Computed values

| formula | system | method | remark | result |
|---|---|---|---|---|
| F-covered amorphous SiO2 (4.1 F atoms/nm²) | etch step (*O)3SiF + Cl(g) → (*O)2SiClF + *O• (Cl• breaking the Si-O back bond, from the Si side), site with one Si atom initially bonded to one F (1.56 Å) and three O (1.61, 1.62, 1.63 Å), 1.45 nm² surface cell | transition-state theory on HSE06-D3(BJ)//r2SCAN+rVV10 with a CCSD(T) cluster correction | this method missed its lab check on barriers; one patch of a glass that a learned potential made; one site of one small amorphous model; semilocal DFT tends to lower or remove radicals' barriers; the surface is metastable, as it has a lower form; without the halogen atom's spin-orbit coupling | log10 of the pseudo-first-order rate constant in s⁻¹ per free site, from the gas at 1 Torr and 25 °C -19.8; log10 of the pseudo-first-order rate constant in s⁻¹ per free site, from the gas at 1 Torr and 250 °C -9.7; log10 of the pseudo-first-order rate constant in s⁻¹ per free site, from the gas at 1 Torr and 600 °C -4.2 |
| Ge(111), with one Br on each top Ge atom | etch step (*Ge)3GeBr + HF(g) → (*Ge)2GeBrF + *GeH (HF breaking the Ge-Ge back bond), 1.25 nm² cell | transition-state theory on rev-vdW-DF2//r2SCAN+rVV10 | r2SCAN+rVV10 missed its lab check on barriers; a higher saddle may lie on the way; other bonds change too | common logarithm of the rate in s⁻¹ per empty site for crossing the barrier from the gas at 1 Torr and 25 °C -34.4; common logarithm of the rate in s⁻¹ per empty site for crossing the barrier from the gas at 1 Torr and 250 °C -18.2; common logarithm of the rate in s⁻¹ per empty site for crossing the barrier from the gas at 1 Torr and 600 °C -9.5; log10 k (k in s⁻¹, reaction from the adsorbed state, 25 °C) -28.4; log10 k (k in s⁻¹, reaction from the adsorbed state, 250 °C) -11.3 |
| clean (110) surface of GaAs strained in-plane by +3.0% | reaction PH3(g) → PH2* + H* (dissociative adsorption; PH2 goes to the Ga atom and H to the As atom) at two bonded surface atoms (bare Ga and bare As), surface supercell of 1.44 nm² | transition-state theory on ωB97M-V//r2SCAN+rVV10 | r2SCAN+rVV10 missed its lab check on barriers | lg(r/s⁻¹) per free surface site, gas → TS, 1 Torr, 400 °C -3.6; lg(r/s⁻¹) per free surface site, gas → TS, 1 Torr, 550 °C -2.5; lg(r/s⁻¹) per free surface site, gas → TS, 1 Torr, 700 °C -1.6; log10 of the surface reaction rate constant in s⁻¹, starting from the adsorbed state, at 400 °C 1.2; log10 of the surface reaction rate constant in s⁻¹, starting from the adsorbed state, at 550 °C 3.3; log10 of the surface reaction rate constant in s⁻¹, starting from the adsorbed state, at 700 °C 4.7 |
| Si0.5Ge0.5(100)-(2×1), with one F on each dimer atom | etch step F2(g) → F (on a further Si) + F (on the site's neighbour Ge and a further Ge), with the surface's Ge-Ge parted (the first reaction of F2 near the Si-Ge back bond of (*Ge)2(*GeF)SiF), at a site with one Si that starts bonded to F at 1.59, Ge at 2.38, Ge at 2.39 and Ge at 2.46 Å, 1.22 nm² cell | transition-state theory on RPBE//r2SCAN+rVV10 | r2SCAN+rVV10 missed its lab check on barriers; another bond may react more easily; one random arrangement of the alloy | common logarithm of the rate in s⁻¹ per empty site for crossing the barrier from the gas at 1 Torr and 25 °C -3.2; common logarithm of the rate in s⁻¹ per empty site for crossing the barrier from the gas at 1 Torr and 250 °C -0.6; common logarithm of the rate in s⁻¹ per empty site for crossing the barrier from the gas at 1 Torr and 600 °C 1.0 |
| a-Si2N2O (1.7 NH2 nm⁻², 3.4 OH nm⁻², 3.4 NH nm⁻²) | etch step (*N)(*O)2Si(NH2) + HF(g) → (*O)2SiF(NH2) + *NH (HF breaking the Si-N back bond), site: Si, initial bonds: O 1.63 Å, O 1.64 Å, N 1.71 Å, N 1.72 Å, bond broken: 1.72 Å, cell area: 1.18 nm² | transition-state theory on HSE06-D3(BJ)//r2SCAN+rVV10 | r2SCAN+rVV10 missed its lab check on barriers; a lower path may exist; its edge-sharing tetrahedra may be unusually reactive; one patch of a glass that a learned potential made; one site of one small amorphous model; the surface is metastable, as it has a lower form | common logarithm of the rate in s⁻¹ per empty site for crossing the barrier from the gas at 1 Torr and 250 °C -3.0; common logarithm of the rate in s⁻¹ per empty site for crossing the barrier from the gas at 1 Torr and 600 °C -0.9; log10 k (k in s⁻¹, reaction from the adsorbed state, 25 °C) -11.1; log10 k (k in s⁻¹, reaction from the adsorbed state, 250 °C) -0.7; log10 k (k in s⁻¹, reaction from the adsorbed state, 600 °C) 4.8 |
| H-covered Si(111) | reaction Ga(CH3)3(g) + H* → Ga(CH3)2* + CH4(g) (exchange with a surface group; the two bonds swap partners) at a surface Si atom, 1.15 nm² cell | transition-state theory on ωB97M-V//r2SCAN+rVV10 with a CCSD(T) cluster correction | not checked against measurements | lg(r/s⁻¹) per free surface site, gas → TS, 1 Torr, 400 °C -7.7; lg(r/s⁻¹) per free surface site, gas → TS, 1 Torr, 600 °C -5.9; lg(r/s⁻¹) per free surface site, gas → TS, 1 Torr, 800 °C -4.7; lg(r/s⁻¹) per free surface site, gas → TS, 1 Torr, 1000 °C -3.8; log10 of the surface reaction rate constant in s⁻¹, starting from the adsorbed state, at 400 °C 1.4; log10 of the surface reaction rate constant in s⁻¹, starting from the adsorbed state, at 600 °C 3.8 |
| β-Si3N4(0001) with a mixed termination of 6.0 NH2 nm⁻² and 6.0 NH nm⁻² | etch step (*N)2(*NH)TiF + HF(g) → (*N)2TiF2···*NH2 (HF adding across the Ti-N back bond (to *NH); Ti in place of the reacting Si atom), in-plane cell area of 1.50 nm² | transition-state theory on r2SCAN+rVV10 | this method missed its lab check on barriers | common logarithm of the rate in s⁻¹ per empty site for crossing the barrier from the gas at 1 Torr and 250 °C 3.2; common logarithm of the rate in s⁻¹ per empty site for crossing the barrier from the gas at 1 Torr and 600 °C 3.1; log10 k (k in s⁻¹, reaction from the adsorbed state, 25 °C) 1.2; log10 k (k in s⁻¹, reaction from the adsorbed state, 250 °C) 6.2; log10 k (k in s⁻¹, reaction from the adsorbed state, 600 °C) 8.8 |
| InN(0001) 2×2 (N adatoms, H-covered) | reaction GeH4(g) + H* → GeH3* + H2(g) (exchange with a surface group; the molecule's H atom bonds to the surface group's H atom, and the rest of the molecule stays on the surface) at a surface N adatom, surface supercell of 1.30 nm² | transition-state theory on rev-vdW-DF2//r2SCAN+rVV10 | not checked against measurements | lg(r/s⁻¹) per free surface site, gas → TS, 1 Torr, 400 °C -7.1; lg(r/s⁻¹) per free surface site, gas → TS, 1 Torr, 550 °C -5.2; lg(r/s⁻¹) per free surface site, gas → TS, 1 Torr, 700 °C -3.9; log10 of the surface reaction rate constant in s⁻¹, starting from the adsorbed state, at 400 °C 0.0; log10 of the surface reaction rate constant in s⁻¹, starting from the adsorbed state, at 550 °C 2.1 |
| amorphous InGaZnO4 surface with 6.9 OH groups per square nanometer | reaction O-H* + SiH2Cl2 → O-SiH2Cl* + HCl (first ligand exchange), simulation cell of area 1.16 nm² | transition-state theory on rev-vdW-DF2//r2SCAN+rVV10 | r2SCAN+rVV10 missed its lab check on barriers; a higher saddle may lie on the way; one patch of a glass that a learned potential made | log_10 r for barrier crossing from the gas phase (r in s⁻¹ per unoccupied site, p = 1 Torr, T = 100 °C) 4.4; log_10 r for barrier crossing from the gas phase (r in s⁻¹ per unoccupied site, p = 1 Torr, T = 200 °C) 3.6; log_10 r for barrier crossing from the gas phase (r in s⁻¹ per unoccupied site, p = 1 Torr, T = 300 °C) 3.2; log_10 r for barrier crossing from the gas phase (r in s⁻¹ per unoccupied site, p = 1 Torr, T = 400 °C) 2.9; base-10 logarithm of the forward reaction rate constant (s⁻¹) from the adsorbed complex at 100 °C 5.4; base-10 logarithm of the forward reaction rate constant (s⁻¹) from the adsorbed complex at 200 °C 7.1 |
| hydroxylated monoclinic HfO2(-111) with 2.3 terminal and 2.3 bridging OH/nm² | reaction O-Si(OEt)3* + H2O → O-Si(OH)(OEt)2* + EtOH (co-reactant's ligand exchange; following O-H* + Si(OEt)4 → O-Si(OEt)3* + EtOH; the grafted Si is bonded to two O of the surface), surface supercell of 1.31 nm² | transition-state theory on r2SCAN+rVV10 | this method missed its lab check on barriers; a higher saddle may lie on the way; the barrier may be largely the molecule's release from another site | lg(r/s⁻¹) per free surface site, gas → TS, 1 Torr, 400 °C -1.2; log10 of the surface reaction rate constant in s⁻¹, starting from the adsorbed state, at 100 °C -10.0; log10 of the surface reaction rate constant in s⁻¹, starting from the adsorbed state, at 200 °C -5.2; log10 of the surface reaction rate constant in s⁻¹, starting from the adsorbed state, at 300 °C -2.0; log10 of the surface reaction rate constant in s⁻¹, starting from the adsorbed state, at 400 °C 0.2 |
| hydroxylated α-Al2O3(0001), with 15.3 bridging OH per nm² | reaction O-SiH(NMe2)2* + H2O → O-SiH(NMe2)(OH)* + HNMe2 (co-reactant's ligand exchange; following O-H* + SiH(NMe2)3 → O-SiH(NMe2)2* + HNMe2; the grafted Si is bonded to one O of the surface), 1.37 nm² cell | transition-state theory on RPBE//r2SCAN+rVV10 | r2SCAN+rVV10 missed its lab check on barriers; a higher saddle may lie on the way | log_10 r for barrier crossing from the gas phase (r in s⁻¹ per unoccupied site, p = 1 Torr, T = 100 °C) -20.4; log_10 r for barrier crossing from the gas phase (r in s⁻¹ per unoccupied site, p = 1 Torr, T = 200 °C) -15.7; log_10 r for barrier crossing from the gas phase (r in s⁻¹ per unoccupied site, p = 1 Torr, T = 300 °C) -12.6; log_10 r for barrier crossing from the gas phase (r in s⁻¹ per unoccupied site, p = 1 Torr, T = 400 °C) -10.4; base-10 logarithm of the forward reaction rate constant (s⁻¹) from the adsorbed complex at 100 °C -12.9; base-10 logarithm of the forward reaction rate constant (s⁻¹) from the adsorbed complex at 200 °C -7.6 |
| LaF3(0001) | ligand transfer F* + B(CH3)3 → CH3* + BF(CH3)2, which hands CH3 to a top La atom (originally bonded to 9 F), cell area 1.33 nm² | transition-state theory on rev-vdW-DF2//r2SCAN+rVV10 | r2SCAN+rVV10 missed its lab check on barriers; a higher saddle may lie on the way; a lower path may exist; the barrier may be largely the molecule's release from another site; the products lie above the transition state; the saddle covers only a later part of the step | log10 of the pseudo-first-order rate constant in s⁻¹ per free site, from the gas at 1 Torr and 150 °C -16.7; log10 of the pseudo-first-order rate constant in s⁻¹ per free site, from the gas at 1 Torr and 250 °C -13.4; log10 of the pseudo-first-order rate constant in s⁻¹ per free site, from the gas at 1 Torr and 350 °C -11.2; log10 of the surface reaction rate constant in s⁻¹ at 150 °C, from the adsorbed state -8.8; log10 of the surface reaction rate constant in s⁻¹ at 250 °C, from the adsorbed state -4.5; log10 of the surface reaction rate constant in s⁻¹ at 350 °C, from the adsorbed state -1.5 |
| clean La2O3(0001) (hexagonal polymorph) | etch step CH2F2(g) → CH2F (on 1 La and 1 O) + F (on 3 La), with the surface's La-O formed (CH2F2 breaking its C-F bond), in-plane cell area of 1.20 nm² | transition-state theory on rev-vdW-DF2//r2SCAN+rVV10 | not checked against measurements; a lower path may exist | common logarithm of the rate in s⁻¹ per empty site for crossing the barrier from the gas at 1 Torr and 25 °C -24.7; common logarithm of the rate in s⁻¹ per empty site for crossing the barrier from the gas at 1 Torr and 250 °C -13.1; common logarithm of the rate in s⁻¹ per empty site for crossing the barrier from the gas at 1 Torr and 600 °C -6.8; log10 k (k in s⁻¹, reaction from the adsorbed state, 25 °C) -18.5; log10 k (k in s⁻¹, reaction from the adsorbed state, 250 °C) -5.0; log10 k (k in s⁻¹, reaction from the adsorbed state, 600 °C) 2.2 |